Computed values

1. Mg2Sc3Ni2 (110) (Cmmm, orthorhombic), slab thickness = 3.6 Å: DFT-PBEsol mean nearest-neighbour (NN) spacing 2.588 angstrom, slab thickness between the outermost nuclei 2.917 angstrom, shortest interatomic distance d_min 2.444 angstrom
2. LaAgPb, (11-20)-oriented slab, ~7 Å thick, outermost Ag replaced by Cu: DFT-PBEsol mean nearest-neighbour (NN) spacing 2.904 angstrom, distance between the outermost atomic planes 5.192 angstrom, shortest interatomic distance between a substituted site and the remainder of the film 2.777 angstrom